Computed values

Task: estimate the r2SCAN result for Nb₆AlSn (#200).
Answer: NN Nb–Nb separation 2.53 angstrom, minimum niobium–aluminum bond distance d_min 2.91 angstrom and minimum niobium–tin bond distance d_min 2.95 angstrom